reaction Ir(C2H4)2(Cp)* → Ir(C2H4)(Cp)* + C2H4* on Ir(111) by rev-vdW-DF2 (remark: this method puts whole depositions too far uphill) => reaction energy relative to isolated adsorbed species, without coadsorbate interactions -2.59 eV
SiClN(CH3)2* → N(CH3)2* + SiCl* reaction on silicon-terminated MnP-type RhSi(011) (axes b < a < c) by RPBE//rev-vdW-DF2 (remark: not checked against measurements) => reaction energy relative to isolated adsorbed species, without coadsorbate interactions 0.19 eV
elementary step AlCl2I* → AlClI* + Cl* at the Al/Sc-terminated (111) surface of Al3Sc by optB88-vdW//rev-vdW-DF2 (remark: this method puts whole depositions too far uphill) => reaction energy relative to isolated adsorbed species, without coadsorbate interactions 0.03 eV
splitting of surface-bound MoF into adsorbed molybdenum and fluorine atoms on Mo(111) by RPBE//rev-vdW-DF2 (remark: this method puts whole depositions too far uphill) => reaction energy relative to isolated adsorbed species, without coadsorbate interactions 0.21 eV
elementary step N2H4* → NH2NH* + H* at the N/Ti-terminated (100) surface of TiN by rev-vdW-DF2 (remark: not checked against measurements) => reaction energy relative to isolated adsorbed species, without coadsorbate interactions 0.39 eV
bare Ru(0001), reaction Ru(tmm)(CO)3 → Ru(tmm)(CO)2* + CO* (Ru(tmm)(CO)3 = tricarbonyl(trimethylenemethane)ruthenium) at a full inhibitor layer of bis(dimethylamino)dimethylsilane (bound by SiMe2(NMe2)2 → SiC6H17N2* + ½ H2; 1.9 per nm²), 1.57 nm² cell by r2SCAN+rVV10 (remark: not checked against measurements; the inhibitors move aside, over an unknown barrier) => reaction energy to the adsorbed products, relative to the separated reactants -2.55 eV
the reaction Ni(CH3CH(CH2)NCHCHNCH(CH3)CH3)(iPr-dad)* → Ni(iPr-dad)* + CH3CH(CH2)NCHCHNCH(CH3)CH3* on Ni-terminated δ-Ni2Si(100) (axes b < a < c), iPr-dad: 1,4-diisopropyl-1,4-diazabutadiene by optB88-vdW//rev-vdW-DF2 (remark: this method puts whole depositions too far uphill) => reaction energy relative to isolated adsorbed species, without coadsorbate interactions -0.50 eV
clean Rh(111) surface, reaction BuSH → C4H9S* + H* (by C-H scission; BuSH = butanethiol), 0.99 nm² cell by rev-vdW-DF2//r2SCAN+rVV10 (remark: not checked against measurements; its electronic state is in doubt; r2SCAN+rVV10's magnetism here may be an artefact) => ΔE_rxn (separated reactants → adsorbed products, surface annealed) -1.53 eV
hydrogenated amorphous silicon carbon nitride (SiCN:H) with 39 at.% H (model composition Si36N22C28H54), reaction Si-N + NH3 → Si-NH2 + H-N of one molecule with one Si-N bond, mean over 3 typical bonds by PBE0-D3(BJ) on r2SCAN+rVV10 geometries (remark: the same calculation in r2SCAN+rVV10 missed its lab check on reaction energies; the glass is a bond-switching model; at some sites the attacked bond doesn't fully break) => ΔE_rxn (vs. free molecule + empty glass, negative = favourable) 1.12 eV
dissociation of adsorbed SiF3CH3 into adsorbed CH3 and SiF3 on Si-terminated C49 TiSi2(021) (lattice parameters a < c < b) by rev-vdW-DF2 (remark: not checked against measurements) => reaction energy relative to isolated adsorbed species, without coadsorbate interactions -0.56 eV
a-Si3N4 surface bearing 4.3 NH2 groups and 4.3 NH groups per nm², reaction N-H* + Ru(EtCp)(dmpd) → N-Ru(EtCp)* + Hdmpd (Ru(EtCp)(dmpd) = (2,4-dimethylpentadienyl)(ethylcyclopentadienyl)ruthenium) at a full inhibitor layer of acetylacetone (enol) (bound by Hacac + NH2* → C5H7O2* + NH3; 3.4 per nm²), less one molecule per cell,, 1.16 nm² cell by r2SCAN+rVV10 (remark: not checked against measurements; its edge-sharing tetrahedra may be unusually reactive; one patch of a glass that a learned potential made; the separated products may be too high; the slab has a lower form) => energy of the separated products relative to the separated reactants 1.80 eV
Si(001)-(2×1) with no spectator adsorbates around the reaction site, reaction GeH2* → GeH* + H* (decomposition of an adsorbed fragment; the group's H moves to a surface Si atom that is bonded to its site) bridging neighbouring atoms of two dimers in one row (Si and Si), 2.36 nm² cell by rev-vdW-DF2//r2SCAN+rVV10 (remark: not checked against measurements; a state with two lone dangling bonds may have a lower, spin-polarized form) => reaction energy, E(products) − E(reactants) -0.30 eV
reaction H2* → 2 H* on Mo/Si-terminated tetragonal MoSi2(110) by RPBE//rev-vdW-DF2 (remark: not checked against measurements) => reaction energy relative to isolated adsorbed species, without coadsorbate interactions 0.20 eV
the reaction CH2C(O)CH2O* + O* → CH2C(O)CHO* + OH* on Cu(111) by RPBE//rev-vdW-DF2 (remark: not checked against measurements) => reaction energy relative to isolated adsorbed species, without coadsorbate interactions -0.51 eV
Mo native oxide, modeled as a-MoO3 with 4.1 OH/nm², reaction O-H* + RuO4 → O-RuO3(OH)*, 1.46 nm² cell by rev-vdW-DF2//r2SCAN+rVV10 (remark: not checked against measurements; one patch of a glass that a learned potential made) => reaction energy to the adsorbed products, relative to the separated reactants 0.49 eV
CH2C(C)NCHC(ads) → CHC(C)NCHC(ads) + H(ads) on the Ni(111) surface by rev-vdW-DF2 (remark: not checked against measurements) => reaction energy relative to isolated adsorbed species, without coadsorbate interactions 0.08 eV
cyclo[C(CCH3)CCHCHCH]* + * → cyclo[C(CCH3)CCCHCH]* + H* on NiSi(111) (Ni/Si-terminated) by rev-vdW-DF2 (remark: not checked against measurements) => reaction energy relative to isolated adsorbed species, without coadsorbate interactions -0.55 eV
amorphous HfO2 with 6.7 OH per nm², reaction O-[C5H13O2Si]* + Hf(NEtMe)4 → O-Hf(NEtMe)3* + [C5H13O2Si]NEtMe* (Hf(NEtMe)4 = tetrakis(ethylmethylamido)hafnium) at a full inhibitor layer of trimethoxy(propyl)silane (bound by Si(nPr)(OMe)3 + H* → SiC5H13O2* + CH4O; 2.5 per nm²), less one molecule per cell,, 1.19 nm² cell by ωB97M-V//r2SCAN+rVV10 (remark: not checked against measurements; one patch of a glass that a learned potential made; other bonds change too) => reaction energy to the adsorbed products, relative to the separated reactants -0.41 eV
the reaction IrF6* + AlI3* → IrF5* + AlFI3* on Al/Ir-terminated IrAl(110) by r2SCAN+rVV10//rev-vdW-DF2 (remark: this method puts whole depositions too far uphill; the surface itself rearranges; a bond is so stretched that an adsorbate may be little more than its pieces) => reaction energy relative to isolated adsorbed species, without coadsorbate interactions -3.04 eV
the reaction cyclo[CH(SiH2)CHCHCHCH]* → cyclo[CH(SiH)CHCHCHCH]* + H* on Si-terminated ZrSi2(021) (axes c < a < b) by RPBE//rev-vdW-DF2 (remark: not checked against measurements) => reaction energy relative to isolated adsorbed species, without coadsorbate interactions -0.30 eV
clean (100) surface of Si0.5Ge0.5 with p(2×2) ordering of buckled dimers, reaction GeH4 → GeH3* + H*, 1.22 nm² cell by rev-vdW-DF2//r2SCAN+rVV10 (remark: not checked against measurements; one random arrangement of the alloy) => reaction energy to the adsorbed products, relative to the separated reactants -1.51 eV
α-AlF3(11-20) surface, ligand transfer F* + TiCl4 → Cl* + TiFCl3, which hands Cl to a top Al atom (originally bonded to 5 F), 1.39 nm² cell by r2SCAN+rVV10 (remark: not checked against measurements) => net reaction energy including product desorption, relative to the separated reactants 0.06 eV, energy of the adsorbed product state with respect to the separated reactants -1.67 eV, product desorption energy 1.73 eV
a-Al2O3 (7.2 OH/nm²), reaction O-H* + Ti(NMe2)4 → O-Ti(NMe2)3* + HNMe2 (Ti(NMe2)4 = tetrakis(dimethylamido)titanium), 1.11 nm² cell by rev-vdW-DF2//r2SCAN+rVV10 (remark: not checked against measurements; one patch of a glass that a learned potential made; other bonds change too; the gaseous product is hardly bound there; the slab has a lower form) => reaction energy to the adsorbed products, relative to the separated reactants -1.21 eV
reaction AlH(Me-amd)* → AlH* + Me-amd* on Al-terminated RuAl(100), Me-amd: N,N'-dimethylacetamidinate by RPBE//rev-vdW-DF2 (remark: this method puts whole depositions too far uphill) => reaction energy relative to isolated adsorbed species, without coadsorbate interactions -0.37 eV
the reaction PO* → O* + P* on Al-terminated Al3Ta(110) by RPBE//rev-vdW-DF2 (remark: not checked against measurements) => reaction energy relative to isolated adsorbed species, without coadsorbate interactions -1.33 eV
hydrogenated amorphous silicon carbide (SiC:H) with 42% H (modelled as Si40C44H60), reaction Si-CH3 + NH3 → Si-NH2 + CH4 of one molecule with one Si-CH3 bond, at one 1.85 Å bond picked for a low transition state, with the attacked Si bonded to 4 C, and the leaving C to 3 H and 1 Si at angles of 105°, 111° and 116° to the bond by r2SCAN on r2SCAN+rVV10 geometries (remark: the same calculation in r2SCAN+rVV10 missed its lab check on reaction energies; the glass is a bond-switching model) => ΔE_rxn (vs. free molecule + empty glass, by-product removed to the gas phase, negative = favourable) -0.87 eV
elementary step HCN* → CH* + N* at the Al/Ni-terminated (110) surface of NiAl by r2SCAN+rVV10//rev-vdW-DF2 (remark: not checked against measurements) => reaction energy relative to isolated adsorbed species, without coadsorbate interactions -0.14 eV
a-SiO2 (4.1 OH/nm²), reaction O-[C4H12NSi]* + Hf(OiPr)4 → O-Hf(OiPr)3* + [C4H12NSi]OiPr (Hf(OiPr)4 = tetraisopropoxohafnium) at a full inhibitor layer of bis(dimethylamino)dimethylsilane (bound by SiMe2(NMe2)2 + H* → SiC4H12N* + C2H7N; 2.1 per nm²), 1.45 nm² cell by HSE06-D3(BJ)//r2SCAN+rVV10 (remark: not checked against measurements; one patch of a glass that a learned potential made; the slab has a lower form) => reaction energy to the adsorbed products, relative to the separated reactants 0.25 eV, energy of the separated products relative to the separated reactants -0.24 eV
dissociation of adsorbed SiH4 into SiH3* and H* on Si-terminated TaSi2(10-12) by optB88-vdW//rev-vdW-DF2 (remark: not checked against measurements) => reaction energy relative to isolated adsorbed species, without coadsorbate interactions -0.50 eV
clean W(110) surface, reaction HfCp(NMe2)3 → Hf(C5H5)(NMe2)2* + NMe2* (HfCp(NMe2)3 = (cyclopentadienyl)tris(dimethylamido)hafnium), 1.13 nm² cell by r2SCAN+rVV10 (remark: not checked against measurements) => ΔE_rxn (separated reactants → adsorbed products, surface annealed) -4.24 eV
elementary step NH2* → NH* + H* at the Al/Rh-terminated (110) surface of RhAl by rev-vdW-DF2 (remark: not checked against measurements) => reaction energy relative to isolated adsorbed species, without coadsorbate interactions -0.23 eV
Pt(111) with 0.9×10¹⁴ cm⁻² F adsorbed on the terrace, etch step *PtF5 + *F → PtF6(g) (the Pt is an adatom, and takes F from the terrace), 1.07 nm² cell by RPBE//r2SCAN+rVV10 (remark: not checked against measurements; its electronic state is in doubt; other bonds change too) => surface reaction energy before product desorption 0.15 eV